crystal & space group & case & functional & E_f [eV atom⁻¹] \\
\hline
rhombohedral Ru₂VGa & R-3m & NM calculation & r²SCAN & -0.5 \\
orthorhombic Ba₄Pd₅Zn₃ & Amm2 & - & r²SCAN & -0.5 \\
monoclinic Ni₂PdBr₆ & C2/m & - & r2SCAN+rVV10 & -0.6 \\
hexagonal ScNi₂H₆ & P6/mmm & - & r²SCAN & -0.3 \\
KAuSe2 & P4/mbm & - & r2SCAN+rVV10 & -0.7 \\
monoclinic Co₂PdNb₄Se₁₂ & C2/m & - & r2SCAN+rVV10 & -0.8 \\
tetragonal EuLu₂ZnAl₂ & I4/mmm & - & r²SCAN & -0.4 \\
triclinic Ba₂Mg(CO₃)₂(C₂O₄) & P-1 & - & PBE0 & -2.1 \\
monoclinic MgSbO₂Cl & P2₁/c & NM calculation & r²SCAN & -2.0 \\
CsMnCl4 & R-3 & - & r2SCAN+U+rVV10 & -1.7 \\
orthorhombic K₂CoVO₄(OH) & Ama2 & - & r2SCAN+U & -1.9 \\
BaSrCr2Se4 & Pmmn & - & PBE & -1.2 \\
rhombohedral LuP₃O₉ & R32 & - & r²SCAN & -2.7 \\
tetragonal Rh₂VSb & I4/mmm & - & r²SCAN & -0.5 \\
BaY2S4 & Cmcm & - & r²SCAN & -2.5 \\
orthorhombic Y₃Co₂ & Pnnm & - & r²SCAN & 0.0 \\